DFT results

crystal & space group & case & functional & remark & result \\
\hline
hexagonal MoTaTe4 & P-6m2, no. 187 & Cr at the Mo position, 1 in 4 & rev-vdW-DF2 & doubtful: the cells may differ in a second way, such as a distortion that only some of them made, so their differences needn't come from the stated change & average DOS within approximately ±0.4 eV of the Fermi level 0.450 states/eV per atom \\
orthorhombic GeSi5 (0 1 0) & Imm2, no. 44 & 5.8 Å film, hydrogen-capped & HSE06@PBE & - & IP 5.1 eV \\
rhombohedral MgCdZn2S4 & R3m, no. 160 & In at the Zn position (site 2 of 2), 1 in 8 & DFT-PBE & - & unit-cell parameter a 4.012 Å; c lattice constant 39.39 Å; average distance from the dopant site to its 4 nearest neighbors 2.599 Å; relative change in volume per atom 2.798 % \\
monoclinic Pb10ZnCdTe12 & C2/m, no. 12 & - & DFT-PBEsol & - & heat of formation -0.3 eV per atom \\
NbAl12 & Im-3 & Ga substituting for Al, 1 in 24 & RPBE & - & average DOS within approximately ±0.4 eV of the Fermi level 0.460 states/eV per atom \\
corundum V2O3 & R-3c & - & DFT-PBEsol & doubtful & average DOS within approximately ±0.2 eV of the Fermi level 0.308 states/eV per atom; spin polarisation in the vicinity of the Fermi level 18.14 % \\
orthorhombic Ti3MoAl8 & Imm2, no. 44 & neutral Ti vacancy (site 1 of 3), 24-atom cell & DFT-PBEsol & - & average DOS within approximately ±0.4 eV of the Fermi level 0.523 states/eV per atom \\
CdMgZn2S3Se & Cm & - & r²SCAN+rVV10 & - & effective mass of electrons 0.19 m0 \\